When AsH3 adsorbed on α-cristobalite SiO2(101) with 4.9 F per nm² (coverage 0.61 per nm², intact) is calculated with r2SCAN+rVV10, the shortest nonbonded As···Si distance between adsorbate As and surface Si is 3.94 Å and the largest change in As–H bond distance upon adsorption is -0.002 Å.